First-principles data

crystal, case, theory, remark, "segregation energy from layer 9 to layer 2, negative if favorable [eV]"
H-terminated Si(001)-(2×1) under −1.5% in-plane strain, "neutral N atom on Si's site, surface cell area 2.29 nm²", rev-vdW-DF2//r2SCAN+rVV10, r2SCAN+rVV10 missed its lab check; includes a rearrangement of the surface; the dopant has lost some of that site's bonds, -0.69